- Au-Cu compound Au2Cu in Pnma, (010) facet, 8.0 Å film: r²SCAN (remark: doubtful: it includes the strain energy of another functional's geometry) surface energy 1.1 J/m^2
- Hf-Ru-Pd-Bi compound Hf2RuPdBi2 in I-42d, (010) facet, 6.8 Å film: HSE (remark: doubtful: it includes the strain energy of another functional's geometry) surface energy 1.4 J/m^2
- Pt-Pd-Cu compound PtPd2Cu in Cmcm, (001) facet, 7.6 Å film: r²SCAN+D3(BJ) surface energy 2.3 J/m^2
- Li2PtH6 (lithium platinum hydride) in Fm-3m, (111) facet, 11.4 Å film: HSE surface energy 0.1 J/m^2
- Te(010) slab in P212121, 4.2 Å film: PET-OMAD-S (machine-learned potential) surface energy 0.1 J/m^2
- Mg-Zr-Pd-Ag compound MgZrPdAg in F-43m, (110) facet, 13.9 Å film: r²SCAN surface energy 1.3 J/m^2
- SnPtO4 in I41md, (110) surface, 11.6 Å film: GGA-PBEsol surface energy 1.6 J/m^2
- Mg-Sn-Bi compound Mg6Sn5Bi in Immm, (001) facet, 21.7 Å film: HSE (remark: doubtful: it includes the strain energy of another functional's geometry) surface energy 0.5 J/m^2
- HgGeSe(100) slab in P21/m, 3.9 Å film: SCAN+rVV10 (remark: doubtful: it includes the strain energy of another functional's geometry) surface energy 0.3 J/m^2
- BaMoF6 (barium molybdenum fluoride) in R-3m, (11-20) facet, 7.5 Å film: PET-OMat-S (machine-learned potential) surface energy 0.1 J/m^2
- Sc2Hf3N4 in P-3m1, (10-10) surface, 11.0 Å film: WC (remark: doubtful: it includes the strain energy of another functional's geometry) surface energy 3.0 J/m^2
- Mg-Pt-Al compound MgPt5Al2 in I4/mmm, (100) facet, 8.0 Å film: MACE-MPA-0 (machine-learned potential) surface energy 1.5 J/m^2